| Compound | System | Functional | Remark | Result |
|---|---|---|---|---|
| beta-silicon nitride | oxygen–hydrogen defect pair (O(i)–H(i)), spin state with total moment 0 μB for defect charge +1 and 1 μB for defect charge 0 | r2SCAN | one charge is never the lowest (negative U) | ΔQ (+1/0) 2.98 amu^½ Å; maximum atomic displacement between charge states +1 and 0 0.48 Å |
| zinc blende Ga0.75Sc0.25N with La on 12.5% of the cation sites | stress-free, one quasi-random Ga30Sc12La6N48 cell | r2SCAN | not checked against measurements | lattice constant a 4.720 Å |
| a-SiO2 surface, OH coverage 4.1 nm⁻² | reaction O-Si(nPr)Cl2* + H2O → O-Si(nPr)Cl(OH)* + HCl (co-reactant's ligand exchange; following O-H* + Si(nPr)Cl3 → O-Si(nPr)Cl2* + HCl; the grafted Si is bonded to one O of the surface), 1.45 nm² simulation cell | transition-state theory on r2SCAN+rVV10 | this method missed its lab check on barriers; a lower path may exist; one patch of a glass that a learned potential made | log10 of the number of barrier crossings per second per free site from the gas at 1 Torr, 100 °C -3.0; log10 of the number of barrier crossings per second per free site from the gas at 1 Torr, 200 °C -2.1; log10 of the number of barrier crossings per second per free site from the gas at 1 Torr, 300 °C -1.5; log10 of the number of barrier crossings per second per free site from the gas at 1 Torr, 400 °C -1.1; log k (base 10, s⁻¹) referenced to the adsorbed state, T = 100 °C 0.8; log k (base 10, s⁻¹) referenced to the adsorbed state, T = 200 °C 3.1 |
| amorphous InGaZnO4 cooled from the melt at 3 K/ps | O atom (bonded to 3 In and 1 Zn at 1.94 to 2.39 Å), pristine, quenched model 7 | r2SCAN | such values missed their lab check; a learned potential made the glass | ¹⁷O C_Q 2.34 MHz; quadrupolar asymmetry parameter η_Q 0.54 |
| amorphous Ga-Zn oxide (Ga:Zn = 1:2) | Ga atom (bonded to 4 O; 3.92 Å from the defect) at an O vacancy holding one H (charge -1; as H on metal; the missing O was bonded to 4 Zn; nearest metals Zn at 1.6 Å, Zn at 1.8 Å, Zn at 1.9 Å, Zn at 2.1 Å and Zn at 2.9 Å) | r2SCAN | not checked against measurements; a learned potential made the glass; it may ionize in a larger cell; metals trap two of the electrons, and in HSE06 such forms are almost never as stable as charge +1; without the cell's charged background, about 0.2 eV higher per unit of positive charge; with the core hole its sign may differ | ΔE_B(Ga 1s, initial state) with respect to the pristine-film Ga average -0.14 eV; Ga 1s binding energy shift without final-state effects, relative to the same atom in the absence of the defect 0.45 eV |
| the reaction Al(dmap)* → Al* + dmap* on Cu(111) | dmap: 1-dimethylamino-2-propoxide | optB88-vdW//rev-vdW-DF2 | this method puts whole depositions too far uphill | reaction energy with each species adsorbed separately 1.74 eV |
| V_N–C_B pair in isolated 1L h-BN | - | r2SCAN+rVV10 | not checked against measurements | binding energy (energy cost of separating the pair) for neutral pair from neutral constituents 2.03 eV |
| amorphous Al2O3 with 7.2×10¹⁴ OH/cm² | reaction O-H* + HfCl4 → O-HfCl3* + HCl, surface cell area 1.11 nm², p = 10 Pa | transition-state theory on ωB97M-V//r2SCAN+rVV10 | r2SCAN+rVV10 missed its lab check on sticking probabilities; includes a surface proton's move; one patch of a glass that a learned potential made; other bonds change too; the saddle may be that of another motion; the slab has a lower form | log10 of the site-normalized net reaction rate in s⁻¹ at 150 °C, with competing channels neglected 3.6; log10 of the site-normalized net reaction rate in s⁻¹ at 250 °C, with competing channels neglected 4.1; log10 of the site-normalized net reaction rate in s⁻¹ at 350 °C, with competing channels neglected 4.1; log10 of the site-normalized net reaction rate in s⁻¹ at 450 °C, with competing channels neglected 4.0 |